Crystal & Space group & System & Functional & Remark & Result \\
\hline
D019 Ti3Sn(10-10) slab & P63/mmc & 5.1 Å thick film & GGA-PBEsol & - & surface energy 1.72 J m⁻² \\
PdCu6 & R-3m & Ag atom occupying a Cu lattice site (site 3 of 3), 1 out of 24 & r2SCAN+SOC & - & near-Fermi-level density of states (DOS, window half-width ≈ 0.4 eV) 0.289 states/eV per atom \\
BaRh2GeP & - & (100)-cut slab, around 8 angstroms thick, outermost rhodium swapped out for iridium & GGA-PBEsol & - & mean distance to the closest neighbouring atom 2.510 Å; out-of-plane distance between the outermost atoms 6.759 Å; substituent–host nearest-neighbor distance in the film 2.261 Å \\
Cd3Zn3S2Te3Se & Pm & - & GGA-PBEsol & - & electron effective mass 0.08 m₀ \\
Pt2AgB & R3m & - & PET-MAD-S 1.6 (machine-learned potential) & - & elastic constant C11 126.1 GPa; elastic constant C12 117.3 GPa; elastic constant C13 125.3 GPa; elastic constant C33 161.6 GPa; elastic constant C44 36.64 GPa \\
SnGe8Si3 & C2 & - & HSE06 hybrid DFT & - & calculated widest band gap in the vicinity of the Fermi level 0.838 eV; calculated energy of the lowest unoccupied state relative to the highest occupied state 0.838 eV \\
AgSnCl3 & R-3 & - & PET-OMat-S (machine-learned potential) & - & ΔE_f -0.94 eV per atom \\
Mo2V2S7Se & P3m1 & - & HSE06+D3(BJ) & - & near-Fermi-level density of states (DOS, window half-width ≈ 0.4 eV) 0.065 states/eV per atom; spin polarization P close to the Fermi level -50.21 %; maximum local spin moment 1.029 μ_B \\
Al5P3As2 & C2 & neutral P monovacancy (site 2 of 2), cell size N_atoms = 30 & r2SCAN meta-GGA & - & calculated widest band gap in the vicinity of the Fermi level 0.875 eV; calculated energy of the lowest unoccupied state relative to the highest occupied state 0.549 eV \\
MnFe2CoNi2 & P4/mmm & - & MEAM (force field) & without LO-TO splitting & maximum zone-center phonon frequency (no LO-TO splitting) 270 cm⁻¹ \\
Zn2SnSi2O8 & C2/m & neutral Si monovacancy, cell size N_atoms = 26 & HISS & doubtful: the run may have ended in a false, metastable or unconverged electronic or spin state & calculated widest band gap in the vicinity of the Fermi level 1.332 eV; calculated energy of the lowest unoccupied state relative to the highest occupied state 0.000 eV \\
Ni6BSi2 & P31m & Ga substituting for Si, 1 in 6 & r2SCAN+SOC & - & near-Fermi-level density of states (DOS, window half-width ≈ 0.4 eV) 0.496 states/eV per atom \\
ZrTiMo2Si4 & Pmm2 & - & M06-SX & - & near-Fermi-level density of states (DOS, window half-width ≈ 0.4 eV) 0.330 states/eV per atom \\
Y5Ir2 & P-1 & Ru substituting for Ir, 1 in 8 & r2SCAN meta-GGA & - & near-Fermi-level density of states (DOS, window half-width ≈ 0.4 eV) 0.919 states/eV per atom \\
Sc2Ni3Si & P63/mmc & - & r2SCAN meta-GGA & - & average volume per atom 13.6 Å^3/atom \\
K2NiF4-type Ca2SiO4 & - & Au atom occupying a Ca lattice site, 1 out of 10 & GGA-PBEsol & - & net spin magnetisation per cell 0.999 μ_B; maximum local spin moment 0.381 μ_B \\
Ti6CuTe2(10-10) slab & P-62m & 6.1 Å thick film & r2SCAN+SOC & doubtful: it includes the strain energy of another functional's geometry & surface energy 1.33 J m⁻² \\
Co3Zn & R-3m & - & SevenNet-l3i5 (machine-learned potential) & - & average volume per atom 11.7 Å^3/atom \\
Ti3CuZn2 & P4/mmm & (110) surface, 3.9 Å film & GGA-PBEsol & - & surface energy 1.90 J m⁻² \\
HfGe3O8 & P2/m & neutral Hf monovacancy, cell size N_atoms = 48 & r2SCAN+rVV10 & doubtful: the moment doesn't fit the electron count, so bands are partly filled on this k-mesh & net spin magnetisation per cell 3.889 μ_B; maximum local spin moment 0.764 μ_B \\
Mg2Al2Se5 & P-3m1 & Sn atom occupying an Al lattice site, 1 out of 8 & r2SCAN+D3(BJ) & doubtful: the moment doesn't fit the electron count, so bands are partly filled on this k-mesh & net spin magnetisation per cell 0.556 μ_B; maximum local spin moment 0.121 μ_B \\
HgGaTeI & P3m1 & - & rVV10 & - & incompressibility 24 GPa \\
Pt2Ni3Al5 & P4/mmm & neutral Ni monovacancy (8-fold site), cell size N_atoms = 40 & GGA-PBEsol & - & near-Fermi-level density of states (DOS, window half-width ≈ 0.4 eV) 0.400 states/eV per atom \\
SrCuBi(11-20) slab & P63/mmc & 6.9 Å thick film & DFT-LDA & doubtful: it includes the strain energy of another functional's geometry & surface energy 0.92 J m⁻² \\
BaZnOS(100) slab & Pca21 & 15.6 Å thick film & HSEsol & - & VBM depth below vacuum 4.96 eV \\
HfZr2TiTe8 & P2/m & - & rVV10 & - & ΔE_f -0.77 eV per atom \\
MgZn5O6 & P2 & neutral Zn monovacancy (site 2 of 3), cell size N_atoms = 24 & r2SCAN meta-GGA & - & average outward displacement of the defect's nearest neighbors 0.220 Å; largest atomic shift in the host crystal 0.251 Å \\
Fe3Ge & Fm-3m & Mo substituting for Fe (next to 4 Fe and 4 Ge), 1 in 24 & r2SCAN+rVV10 & - & near-Fermi-level density of states (DOS, window half-width ≈ 0.4 eV) 0.757 states/eV per atom; spin polarization P close to the Fermi level -44.10 %; net spin magnetisation per cell 54.23 μ_B; maximum local spin moment 2.779 μ_B \\
CaAuInGa(100) slab & C2/m & 10.4 Å thick film & BEEF-vdW & - & work function Φ 3.37 eV \\
MnFeRhSi & F-43m & - & GGA-PBEsol & - & ρ 8.541 g/cm^3; mean distance to the closest neighbouring atom 2.481 Å; average distance from Fe to its 8 nearest neighbors 2.481 Å; average distance from Rh to its 8 nearest neighbors 2.481 Å \\
In4Al3Sb7 & Imm2 & Cd substituting for In (site 2 of 2), 1 in 8 & HSE06 hybrid DFT & - & calculated energy of the lowest unoccupied state relative to the highest occupied state 0.000 eV \\
WTlOBr4 & P-1 & N atom occupying an O lattice site, 1 out of 4 & HSE06 hybrid DFT & - & near-Fermi-level density of states (DOS, window half-width ≈ 0.4 eV) 0.459 states/eV per atom \\